crystal; symmetry; case; functional; ionization energy [eV]
CsBr; -; (10-10) film, about 13 Å thick; DFT-HSE06; 5.47
half-Heusler NaCdAs(110) surface; -; t_film = 13.8 Å; DFT (LDA); 3.64
Sr2Rh; -; slab cut parallel to the (111) plane, about 8 Å thick, with sodium in place of the outermost strontium; DFT-PBEsol; 3.22
K2MnH6(110) surface; Fm-3m; t_film = 5.7 Å; r2SCAN+rVV10; 5.99
ordered Cd0.2Hg0.2Zn0.6Te(010) surface; Cm; t_film = 8.8 Å; DFT-HSE06; 5.67
Pt2PdSe6; P-31m; two-dimensional (2D) nanosheet, 2-layer stack; r2SCAN+D3(BJ); 5.20
Ba2PI; R-3m; (11-20) surface, 9.4 Å film; DFT-r2SCAN; 3.10
vanadium(III) chloride; C2/m; two-dimensional (2D) nanosheet, 2-layer stack; HSE06+D3(BJ); 7.83
PtSe4; P2_1/c; two-dimensional (2D) nanosheet, layer number N = 1; HSE06+D3(BJ); 5.30
NaHgF3(11-20) surface; R3c; t_film = 5.9 Å; DFT-HSE06; 8.27
AcSCl; F-43m; (110) surface, 17.2 Å film; HISS; 5.94
RbScTe2(11-20) surface; P6_3/mmc; t_film = 6.4 Å; DFT-PBEsol; 4.07